Simulation summary

DFT (LDA) predicts that V3N in P6322 has a D(E) averaged from about 0.2 eV below to about 0.2 eV above EF of 1.135 states/eV per atom.